Simulation summary

Within r2SCAN, an atomically thin sheet of TiPtSe2STe (remark: doubtful: it includes the strain energy of another functional's geometry) is found to have an E_mix (reference: TiPtSe3Te and TiPtS3Te sheets of the same type) of -3.386 meV per atom.